Calculated properties

DFT (r2SCAN) run on tetragonal Zn2AuCu [P4/mmm, No. 123], in the unit cell of Pt2AuCu finished: D(E) averaged from about 0.2 eV below to about 0.2 eV above EF = 0.265 states/eV per atom, mean magnitude of the group velocity on the Fermi surface = 10.06 10⁵ m/s, intraband plasma frequency ωp (isotropic average) = 8.689 eV, basal-plane Drude plasma energy ħω_p = 8.785 eV, c-axis Drude plasma frequency = 8.494 eV, orientation-averaged ρλ product = 8.354 10⁻¹⁶ Ω m²